DFT results

| Crystal | Space group | Method | Result |
|---|---|---|---|
| Ag2Hg2AsI3 | P-4m2 | HSE | calculated Eg (direct) 1.08 eV; calculated electronic band gap Eg with SOC included 0.87 eV |
| ScCsP2Se6 | P213 | r²SCAN+rVV10 | magnetization M 0.00 μB/atom |
| chromium uranium titanium oxide CrUTiO6 | P312 | r²SCAN | average volume per atom 11.5 Å^3/atom |
| BaGeO2 | Cmcm | r²SCAN | G 27 GPa; elastic modulus (E) 71 GPa |